First-principles data

crystal & space group & case & theory & remark & result \\
\hline
tantalum nitride (TaN) & P$\bar{6}$m2 & H$_{\mathrm{i}}$ diffusion, ∥ (001) plane, direction of lowest diffusivity, no quantum tunneling & r2SCAN + harmonic transition-state theory & not checked against measurements & log10 of the diffusivity in m²/s (100 °C) -40.5; log10 of the diffusivity in m²/s (400 °C) -25.0; log10 of the diffusivity in m²/s (800 °C) -17.7; activation energy of diffusion (Arrhenius slope at 400 °C) 2.59 eV; log10 of the diffusion prefactor D0 in m²/s (400 °C) -5.6 \\
AlH2I adsorbed on Al-terminated Al3Ta(110) & - & - & optB88-vdW//rev-vdW-DF2 & the same calculation in rev-vdW-DF2 missed its lab check & adsorption energy (negative if bound) -2.22 eV; formation energy (against Al(s), HI(g) and H2(g)) -2.47 eV \\
an extra La atom in amorphous SiOₓ with x = 1.5 & - & charge 0, mean over cells' lowest sites & r2SCAN & the glass is a bond-switching model & net spin moment 1 μB \\
an O vacancy in amorphous In-Ga-Zn oxide (In:Ga:Zn = 3:1:2) & - & 168-atom sample no. 5 & HSE06 (relaxed in HSE06) + transition-state theory with r2SCAN prefactors & a learned potential made the glass; not checked against measurements; the highest saddle's energy is only estimated & log10 of the defect's diffusivity in cm²/s (charge +2, at 100 °C) -16.5; log10 of the defect's diffusivity in cm²/s (charge +2, at 200 °C) -13.1; log10 of the defect's diffusivity in cm²/s (charge +2, at 300 °C) -10.9; log10 of the defect's diffusivity in cm²/s (charge +2, at 400 °C) -9.5 \\
alpha-quartz SiO2 & P3221 & Sb on Si's site & DD-RSH-CAM & the host's gap may be too wide; this method missed its lab check & transition level above valence band (-1/-3) 10.52 eV; transition level below conduction band (-1/-3) 0.40 eV \\
low-density a-InGaZnO$_4$ (ρ = 5.24 g/cm³) & - & O atom (bonded to 3 In and 1 Zn; 1.90 Å from the defect) at interstitial H (charge -1; as a hydroxyl; nearest metals Zn at 2.5 Å, In at 2.5 Å, In at 2.6 Å, Zn at 2.6 Å and In at 3.6 Å) & HSE06 on r2SCAN geometries & such values missed their lab check; a learned potential made the glass; metals trap two of the electrons, and in HSE06 such forms are almost never as stable as charge +1; includes a lasting rearrangement of the glass & quadrupole coupling C_Q of ¹⁷O 1.97 MHz \\
C2H5 adsorbed on Al-terminated RuAl(100) & - & - & optB88-vdW//rev-vdW-DF2 & the same calculation in rev-vdW-DF2 missed its lab check & formation energy (against CH4(g) and H2(g)) 0.67 eV \\
reaction Ir(Cp)* → Ir* + (Cp)* on Ir(111) & - & - & optB88-vdW//rev-vdW-DF2 & the same calculation in rev-vdW-DF2 missed its lab check; DFT didn't follow the whole path & activation barrier from the adsorbed reactant 1.24 eV \\
pristine Rh(111) & - & ordered monolayer of the thiol C4H10S (R-SH → RS* + ½ H2, R = butyl), surface density 4.02 molecules per nm², 1 in each cell & rev-vdW-DF2 & - & number of gauche bonds in the tails 0 per cell; mean number of bonds to the surface 3 per molecule; mean bond length from the molecule's S to the surface's Rh 2.49 Å \\
α-alumina & - & O interstitial adjacent to an O interstitial (O$_{\mathrm{i}}$–O$_{\mathrm{i}}$), charge +1, spin 1/2, about C1 symmetry, nucleus: O with 1 O at 1.33 Å and 2 Al at 1.82 to 2.16 Å, 1.33 Å from the atom with the most spin & r2SCAN on HSE06 geometries & - & quadrupole coupling eQVzz/h of ¹⁷O -15.6 MHz; net spin on the atom (in its Voronoi cell) 0.245 electrons \\
gaseous Pd(allyl)⁺ & - & singlet, cation of: (allyl)palladium & ωB97X-D3(BJ) & - & Hirshfeld charge on the Pd atom 0.70 e; Hirshfeld charge on the allyl ligand 0.30 e \\
fluorinated anatase TiO2(101), with 5.2 terminal F and 5.2 bridging F per nm² & - & etch step *TiF2 + *O + HF(g) + HF(g) → *TiF2-F + *O-H + HF(g) (HF splitting its H-F bond over TiF2 and O, with a second HF as the proton's relay), periodic slab with a lateral area of 1.16 nm² & r2SCAN+rVV10 & not checked against measurements & co-adsorption energy of both molecules before reaction (negative if bound) -0.73 eV; reaction energy (from the separated reactants to the separated products) 0.40 eV; reaction energy (from the separated reactants to the adsorbed products, before desorption) 0.00 eV; desorption energy of the gaseous product 0.40 eV \\
a-In-Zn-O (cation ratio In:Zn = 1:5) & - & O vacancy (charge +1; the missing O was bonded to 1 In and 3 Zn; nearest metals Zn at 2.0 Å, In at 2.0 Å, Zn at 2.3 Å, Zn at 2.4 Å and Zn at 3.6 Å) & r2SCAN & not checked against measurements; a learned potential made the glass; this form is never the stable one in HSE06 & standard deviation of the whole ESR pattern from In, Ga and H hyperfine splittings 103.3 mT; standard deviation of the whole ESR pattern from In, Ga and H hyperfine splittings (without the nucleus that adds most) 5.0 mT; participation ratio of the spin (as a share of a cell of about 150 atoms) 0.098 \\
dimerized Si(100) (2×1) with a monolayer of H, one on each dimer atom & - & C atom (in C13H17HfO; bonded to 3 H and C; 6.1 Å above the adsorbate-free surface's top heavy atom) of the adsorbed product of the step Si-H* + Hf(MeCp)2Me(OMe) → Si-Hf(MeCp)2(OMe)* + CH4, at a coverage of 0.85/nm² & r2SCAN on r2SCAN+rVV10 geometries & the product may have lower forms & Bader charge of C (ground state) 0.03 e; Bader charge of C (with the core hole, counting its charge) -1.15 e; adsorbate's gain of Bader electrons with the core hole (which overstates the charge transfer) 0.21 \\
AlF3 adsorbed on Al/Ir-terminated IrAl(110) & - & - & optB88-vdW//rev-vdW-DF2 & the same calculation in rev-vdW-DF2 missed its lab check on binding energies & harmonic free energy of adsorption at 10 Pa (200 °C) -0.99 eV; harmonic free energy of adsorption at 10 Pa (300 °C) -0.73 eV; harmonic free energy of adsorption at 10 Pa (400 °C) -0.48 eV \\
the aqueous cleavage of the Si-O bond of Si(OSiH3)2Cl-OSiH3 (a cluster model of SiO2) by OH⁻ & - & 3 further explicit waters, etchant at 1 mol/L, associative path & PBE0-D3(BJ)/SMD//B3LYP-D4 & this method missed its lab check; the change with temperature is unreliable & log10 of the Eyring rate per bond in s⁻¹ (80 °C, 1 mol/L of etchant) 1.3 \\